1. reaction Hf(N(CH3)2)(NH)* + H* → Hf(NH)* + HN(CH3)2* on Hf/N-terminated HfN(100): rev-vdW-DF2 (remark: this method puts whole depositions too far uphill; the program warned about an electronic state) ΔE_rxn (species adsorbed separately) 1.51 eV
2. hydroxylated monoclinic HfO2(-111), with 2.3 terminal OH and 2.3 bridging OH per nm², reaction Hf(NMe2)4 → Hf(NMe2)3* + NMe2* (with further changes of bonds; Hf(NMe2)4 = tetrakis(dimethylamido)hafnium), 1.31 nm² cell: HSE06-D3(BJ)//r2SCAN+rVV10 (remark: not checked against measurements; other bonds change too) reaction energy to the adsorbed products relative to the separated reactants (annealed surface) -4.58 eV
3. the reaction AlBr2Cl* → AlBrCl* + Br* on Al-terminated γ-TiAl(110): rev-vdW-DF2 (remark: this method puts whole depositions too far uphill) ΔE_rxn (species adsorbed separately) 0.07 eV
4. AlClI* → AlCl* + I* on Al/Ni-terminated NiAl(110): r2SCAN+rVV10//rev-vdW-DF2 (remark: this method puts whole depositions too far uphill) ΔE_rxn (species adsorbed separately) -0.27 eV
5. SiCl3I* -> SiCl3* + I* on IrSi(011) with Si termination, in the b < a < c setting: rev-vdW-DF2 (remark: not checked against measurements) ΔE_rxn (species adsorbed separately) -1.73 eV
6. the reaction SiH3N(CH3)2* → N(CH3)2* + SiH3* on Si-terminated PtSi(011) (axes b < a < c): rev-vdW-DF2 (remark: not checked against measurements) ΔE_rxn (species adsorbed separately) -0.66 eV
7. reaction TaCp(NH)(CO)* → TaCp(CO)* + NH* on N-terminated ε-TaN(10-11): RPBE//rev-vdW-DF2 (remark: this method puts whole depositions too far uphill) ΔE_rxn (species adsorbed separately) -0.63 eV
8. clean (0001) surface of Ru, reaction OMe* → H2C=O* + H* (ligand's decomposition on a metal; following MeOH → OMe* + H), A = 1.01 nm² per surface cell: r2SCAN+rVV10 (remark: not checked against measurements) energy of reaction -0.04 eV
9. amorphous WO3 with 4.1 × 10¹⁴ OH/cm² (model of W native oxide), reaction [C4H9S]* + MoO2Cl2 → Cl* + [C4H9S]MoO2Cl at a full inhibitor layer of butanethiol (bound by BuSH + OH* → C4H9S* + H2O; 4.1 per nm²), A = 1.46 nm² per cell: rev-vdW-DF2//r2SCAN+rVV10 (remark: not checked against measurements; one patch of a glass that a learned potential made) energy change of reaction from isolated reactants to adsorbed products -0.35 eV
10. reaction PH* → H* + P* on Mo/N-terminated β-Mo2N(001): RPBE//rev-vdW-DF2 (remark: not checked against measurements; the program warned about an electronic state) ΔE_rxn (species adsorbed separately) -0.46 eV
11. splitting of surface-bound HBr into adsorbed bromine and hydrogen atoms on Si-terminated Mo5Si3(110): rev-vdW-DF2 (remark: not checked against measurements) ΔE_rxn (species adsorbed separately) -2.02 eV
12. otherwise H-passivated 4H-SiC(0001) surface with bilayer-high steps, reaction SiH3* → SiH2* + H* (decomposition of an adsorbed fragment; the group's H moves to a surface C atom that is two bonds from its site) at two neighbouring atoms of a step's edge (C-SiH3 and bare C), A = 2.62 nm² per surface cell: RPBE//r2SCAN+rVV10 (remark: not checked against measurements) energy of reaction -0.72 eV